3C-CSi (F-43m, no. 216), C_i, 3C polytype, charge +1, D2 but nearly D2d symmetry by DFT-r2SCAN -> length of the defect's C-C bond 1.315 angstrom, total magnetic moment (spin contribution) 1 Bohr magnetons
bare, unpassivated (111) Cu2O, C atom (bonded to 2 C and N) of intact adsorbed aniline, coverage 0.81 per nm² by r2SCAN+rVV10 (remark: another termination may be more stable; the surface is metastable, as it has a lower form; includes a rearrangement of the slab) -> r(C-C) 1.39 angstrom, carbon–nitrogen bond length 1.45 angstrom, Δz above the uppermost heavy atom of the adsorbate-free surface 1.9 angstrom